Calculations on SrPbRu2O6 (Imm2) with PBE yield an atomic volume of 12.6 Å3/atom.
Calculations on GeSi3C3Sn (Cm) with r2SCAN yield an atomic volume of 13.8 Å3/atom.
Calculations on La2YAlO6 (P4/mmm) with PET-OMat-S (machine-learned potential) yield an atomic volume of 13.6 Å3/atom.
Calculations on ZrPCl (P3m1) (-1.2% equibiaxial strain in (0001)) with LDA yield an atomic volume of 21.6 Å3/atom.